1. V3S5Se (P3m1): r²SCAN+D3(BJ)-ATM formation energy -1.07 eV/atom
2. PbSeS (#46): DFT (r2SCAN) density 6.891 g/cm³, mean distance to the nearest neighbour 2.516 Å, lattice constant a 7.678 Å, lattice constant b 6.361 Å, lattice constant c 6.280 Å, mean distance from Se to its nearest neighbour 2.234 Å